| compound | case | theory | remark | stretched Cl-Si bond length in the TS geometry (bond breaking) [Å] | imaginary frequency of the transition state (magnitude, rigid slab) [1/cm] | total net Bader charge of the adsorbed species in the TS geometry [e] | ZPE correction to the forward barrier [eV] |
|---|---|---|---|---|---|---|---|
| fragmentation of adsorbed SiHCl$_3$ into adsorbed SiHCl$_2$ and one chlorine adatom on the Si-terminated (112) face of tetragonal WSi$_2$ with silicon predeposited at an areal density of 14.5 atoms/nm² | A = 1.24 nm² | rev-vdW-DF2 | the search may have missed a lower arrangement of the layer; the saddle is mainly another motion than the bond's breaking | 2.11 | 88 | -0.26 | -0.01 |